Formula  Case  Method  Nearest surface Sc distance from adsorbate H [Å]  d(Al–C) in the adsorbate [Å]  d(Al–H) in the adsorbate [Å]
AlH(CH3)2 on Al/Sc-terminated Al3Sc(111) in the presence of preadsorbed bromine (8.6 × 10¹⁴ atoms/cm²)  1.16 nm² surface supercell  rev-vdW-DF2  1.98  1.96  1.79